First-principles data

| compound | system | theory | remark | computed band gap (at the transition state) [eV] |
|---|---|---|---|---|
| polar o-Hf<sub>0.25</sub>Zr<sub>0.75</sub>O<sub>2</sub> with 6.25% of the cations replaced by Gd and 1.56% of the O sites left vacant as compensation | zero stress, single Zr<sub>23</sub>Hf<sub>7</sub>Gd<sub>2</sub>O<sub>63</sub> SQS, lowest-energy unconstrained switching path found, 32 f.u. reversed | HSE06 on r2SCAN+rVV10 geometries | 4f levels left out | 5.2 |